{"compound": "Au₇V(211) surface", "space_group": "Fm3̄m, No. 225", "method": "r2SCAN+rVV10", "surface energy γ [J m-2]": 1.39}
{"compound": "InPdPr(112̄0) surface", "space_group": "P6̄2m, No. 189", "method": "r²SCAN", "surface energy γ [J m-2]": 1.13}